Calculations on gaseous ZrBr4 (from the crystal with space group Pa-3, 8 formula units per primitive cell, hypothetical packing copied from the Ti analogue) with rev-vdW-DF2 yield a dipole moment of 0.00 D, a lowest harmonic wavenumber of 59 cm-1 and a mean Zr-Br bond length of 2.476 Å.
With RPBE//rev-vdW-DF2, we obtain for the reaction W((CH3)3CN)2* → W((CH3)3CN)* + (CH3)3CN* on Si-terminated tetragonal WSi2(112) (remark: a much lower path may exist) an activation barrier from the adsorbed reactant of 1.57 eV.
Calculations on an O atom (bonded to 4 Ga; 3.54 Å from the defect) at interstitial H (charge +1; as a hydroxyl; nearest metals Ga at 2.4 Å, Ga at 2.6 Å, Ga at 2.6 Å, Ga at 3.1 Å and Ga at 3.4 Å) in amorphous-phase Ga<sub>2</sub>O<sub>3</sub> with LAK on r2SCAN geometries (remark: such values missed their lab check; a learned potential made the glass; includes a lasting rearrangement of the glass) yield a quadrupole coupling C_Q of ¹⁷O of -1.62 MHz.
With ωB97M-V//ωB97X-D3(BJ), we obtain for the gas-phase abstraction Ru(chd)(CO)3 + OH → Ru(cyclo[CH2CHCHCHCHCH])(CO)3 + H2O (chd: 1,3-cyclohexadiene) a Eckart tunneling factor at the highest transition state (100 °C) of 1, a Eckart tunneling factor at the highest transition state (200 °C) of 1, a Eckart tunneling factor at the highest transition state (300 °C) of 1 and a Eckart tunneling factor at the highest transition state (400 °C) of 1.
Calculations on an O atom (bonded to 2 In, 1 Ga and 1 Zn; 2.49 Å from the defect) at an O vacancy holding two H (charge +2; as one H on metal and a hydroxyl; the missing O was bonded to 2 In and 1 Ga; nearest metals Ga at 1.7 Å, In at 2.0 Å, In at 2.4 Å, Ga at 3.3 Å and Zn at 3.8 Å) in reduced-density amorphous InGaZnO<sub>4</sub> (ρ = 4.75 g cm⁻³) with r2SCAN meta-GGA (remark: such values missed their lab check; a learned potential made the glass) yield a quadrupole coupling C_Q of ¹⁷O of 3.30 MHz and a field-gradient asymmetry η of 0.61.
With RPBE ΔSCF on r2SCAN+rVV10 geometries, we obtain for an S atom (in C6H5S; bonded to C, and to 3 W of the surface) of reacted PhSH (split into C6H5S (on W) and H (on W)) on adsorbate-free W(110) (surface coverage 0.88 nm⁻²) (remark: not checked against measurements; other products may be lower) a core-level S 2p3/2 binding-energy shift (relative to S bonded to H and C in gaseous PhSH, after adding the adsorbate-free surface's work function) of -1.60 eV.
Calculations on aqueous [Ru(OH)4(H2O)2]⁻ (octahedral, doublet) with B3LYP-D4/C-PCM with no outer waters yield a O-H bond length of the most positive H of 0.972 Å, a zero-point energy of 265.1 kJ/mol and a coordination number of Ru of 6.
Calculations on AlCl3-adsorbed hydroxylated m-HfO2 (-111) surface, 2.3 bridging and 2.3 terminal OH groups/nm² (non-dissociative adsorption, θ = 0.76 nm⁻²) with RPA+rSE@PBEsol//r2SCAN+rVV10 (remark: not checked against measurements; counts from the monomer, though the vapour can be largely dimers) yield an adsorption energy (negative if bound) of -3.18 eV.
With r2SCAN on r2SCAN+rVV10 geometries, we obtain for a surface Co atom (bonded to 7 Si, and to Al of the adsorbate; 0.6 Å below the adsorbate-free surface's top heavy atom) beside reacted AlMe2(OiPr) (split into C4H10AlO (on Co and Si) and CH3 (on Si)) on (111)-oriented CoSi<sub>2</sub> with a bare surface ending in the atomic planes Si, Co, Si (surface coverage 0.91 nm⁻²) (remark: other products may be lower) a Bader charge of Co (ground state) of -1.65 e and a Bader charge of Co (with the core hole, counting its charge) of -1.23 e.
Calculations on the P interstitial (P<sub>i</sub>) in zincblende gallium(III) arsenide (lowest-energy structure on the migration pathway) with r2SCAN meta-GGA (remark: a rival form or path lies close; this method missed its lab check) yield a relaxation volume (charge +1, Fermi level at the valence band top) of 26.7 Å³ and a relaxation volume (charge +1, Fermi level at the conduction band bottom) of 44.5 Å³.
Calculations on a C atom (bonded to 3 H and C) of intact adsorbed acetic acid on bare, unpassivated (100) MgO (surface coverage 0.71 nm⁻²) with r2SCAN+rVV10 (remark: at best metastable, as a reacted form is lower) yield a bond length C-H of 1.09 Å, a bond length C-C of 1.49 Å and a height above the adsorbate-free surface's top heavy atom of 3.0 Å.
Calculations on methanethiol adsorbed on pristine (100) surface of TiN (1.16 nm² surface unit cell) with r2SCAN+rVV10 yield a shortest distance from the molecule's S to the surface's Ti of 2.66 Å and a net Bader charge of the adsorbed molecule of -0.01 e.
With r2SCAN with HSE06 band edges, we obtain for the Ru interstitial (Ru<sub>i</sub>) in cubic zinc(II) selenide (optimal growth conditions for doping, Ru at 0 eV on a chemical-potential scale where the pure element is 0) (remark: a lower state may be missing; not checked against measurements) a formation energy with Fermi level at valence band top (charge +2) of 1.22 eV, a formation energy with Fermi level at valence band top (charge +1) of 2.13 eV, a formation energy with Fermi level at valence band top (charge 0) of 3.63 eV, a formation energy with Fermi level at valence band top (charge -1) of 6.41 eV, a formation energy with Fermi level at valence band top (charge -2) of 9.15 eV and a formation energy with Fermi level in mid gap of 3.34 eV.
Calculations on Cl substituting for C (ClC) in tetraboron carbide (B<sub>4</sub>C) in Cm, monoclinic (at the 2a Wyckoff position, CN = 4 (B), d<sub>avg</sub> = 1.56 Å, Δμ<sub>i</sub> = 0 for all exchanged species, referenced to the pure elements) with HSE06 hybrid DFT (remark: not checked against measurements) yield a formation energy with Fermi level at valence band top (charge -2) of 13.19 eV.
With ωB97M-V/SMD//B3LYP-D4, we obtain for the first intermediate in the aqueous cleavage of the Si-Si bond of Si(SiH3)2(OH)-SiH3 (a cluster model of silicon) by F⁻ (6 further explicit waters, etchant at 1 mol/L, associative path; at this point: adduct) a Si-Si Wiberg bond order (bond to the leaving group) of 0.80, an intrinsic atomic orbital charge on the central Si of 0.74 e, an intrinsic atomic orbital charge on the leaving Si of 0.15 e and a Si-F Wiberg bond order (new bond) of 0.33.
Calculations on the acid ionization [Fe(C<sub>2</sub>H<sub>6</sub>O<sub>7</sub>P<sub>2</sub>)(OH)(H<sub>2</sub>O)<sub>3</sub>](aq) ⇌ H⁺(aq) + [Fe(C<sub>2</sub>H<sub>5</sub>O<sub>7</sub>P<sub>2</sub>)(OH)(H<sub>2</sub>O)<sub>3</sub>]⁻(aq) (ligand, in any protonation state: 1-hydroxyethane-1,1-diphosphonate) with ωB97M-V/C-PCM//B3LYP-D4 with no outer waters and a literature proton hydration energy (remark: the same calculation in ωB97M-V/SMD missed its lab check) yield a pKa at 25 °C of 3.0.